Computed values

| compound | space group | case | theory | remark | solution energy (against bulk Au and bulk Mo) [eV] |
|---|---|---|---|---|---|
| Mo3Si | Pm-3n, #223 | Au_Mo center | r2SCAN | not checked against measurements | 2.93 |